Calculated properties

* ordered CdS0.6Se0.2Te0.2 (Imm2, orthorhombic), (010) facet, 6.4 Å film: HSE06 calculated band gap 1.88 eV
* Sc2MnNiO6 (P21/c): r²SCAN (remark: not the ground state) volume 9.8 Å³ per atom
* Ti4Mo3 intermetallic, (10-11)-oriented slab, about 11 Å thick ({433} on the underlying cubic axes), with Hf for the outermost Ti: HSE06 density of states within about 0.2 eV of the Fermi level 0.882 states/eV per atom
* TaRuNi4 (F-43m), Rh substituting for Ru, 1 in 4: r²SCAN lattice constant a 6.599 Å, mean distance from the doped site to its 16 nearest neighbours 2.769 Å, change in volume per atom 0.000 %
* ruthenium (Ru) (R-3m, rhombohedral), neutral point defect H_i, 36-atom cell, from the pure elements: r²SCAN formation energy 0.30 eV
* Y3CuAl3Si2 (P-62m), (10-10) surface, 5.9 Å film: r²SCAN surface energy 1.27 J/m²
* AgGaO8Se2 (C2/m, monoclinic): SevenNet-l3i5 (machine-learned potential) volume 14.7 Å³ per atom
* tantalum phosphide (TaP) (I4_1md, tetragonal): r²SCAN lattice constant a 3.325 Å, lattice constant c 11.40 Å, density 11.17 g/cm³, mean distance to the nearest neighbour 2.525 Å, mean distance from Ta to its 6 nearest neighbours 2.532 Å [measured: a = 3.319, c = 11.341 Å (NbAs type), density = 11.1 g/cm³]